Simulation summary

[BEEF-vdW] Ca2Fe2Ge2N in C2/m, monoclinic, oxygen substituting for nitrogen (ON), sublattice concentration 1/4 (remark: doubtful: it includes the strain energy of another functional's geometry): ΔE_sub = -1.32 eV
[DFT-HSE06] Pb2CdSeTe2 in Imm2, orthorhombic, (010) surface, 12.4-Å-thick slab: calculated E_gap = 0.70 eV
[vdW-DF-cx] TiVCl6 in C2/m, monoclinic: largest on-site spin moment = 2.313 μB
[HSE06+D3(BJ)] CdI2-type SiS2: calculated maximum gap around the Fermi energy = 2.227 eV, calculated gap between the highest occupied and lowest unoccupied levels = 2.227 eV
[DFT-PBEsol] Sc2VO5 in I-4, tetragonal, antimony substituting for vanadium (Sb(V)) (4-fold site), sublattice concentration 1/5: ΔE_sub = 4.23 eV
[DFT-r2SCAN] KGa3 in F222, orthorhombic, tin substituting for gallium (SnGa) (4-fold site), sublattice concentration 1/18: ΔE_sub = 0.71 eV
[r2SCAN+D3(BJ)-ATM] Hf2GaN in R3m, rhombohedral, (11-20) surface, 6.3-Å-thick slab: mean density of states in a window of roughly ±0.2 eV centred on EF = 0.546 states/eV per atom
[DFT-PBEsol] Mg3CuAl3Ge2 in P31m, trigonal, nickel substituting for germanium (NiGe), sublattice concentration 1/6: ΔE_sub = -0.31 eV
[DFT-PBEsol] Si2CGe in Fmm2, orthorhombic: mean density of states in a window of roughly ±0.2 eV centred on EF = 0.074 states/eV per atom
[DFT-r2SCAN] Nb2Ti3C5 in R-3m, rhombohedral: mean density of states in a window of roughly ±0.4 eV centred on EF = 0.281 states/eV per atom
[DFT-HSE06] SrCu3 in C2/m, Ca substituting for Sr (20-fold site), 1 in 9: mean density of states in a window of roughly ±0.4 eV centred on EF = 0.351 states/eV per atom
[DFT-PBEsol] Hf2Ir2Co2ZnIn in P-4m2, tetragonal: atomic volume = 15.0 Å³ per atom